Computed values

r²SCAN+rVV10 gives an isolated Ru adatom at the B-type step of Ru(0001), triangular microfacet, with every third step-edge site occupied by W (remark: this method missed its lab check on metal adatoms; the slab's magnetism may be an artefact; the added element's arrangement is assumed) an E_ads at the step foot (vs. free atom, negative = bound) of -5.945 eV.